With r²SCAN, we obtain for the (001) face of PdZn₇Cd₁₆Mg₈O₃₂ (space group C2/m) a surface energy of 0.7 J/m2.
Calculations on the (112) face of Ga₈CuLi₇Te₁₆ (space group P4̄) with r²SCAN yield a surface energy of 0.4 J/m2.